We ran PBEsol on Ba2TlSbO6 (space group I4/m) (at 12 GPa) and found that its minimum optical phonon frequency ω_min at the Γ point (imaginary modes negative) is 71.36 cm⁻¹.
When cubic SrLa2Se4 (space group Fd-3m) is calculated with r2SCAN+D3(BJ), the calculated lowest direct bandgap is 2.779 eV.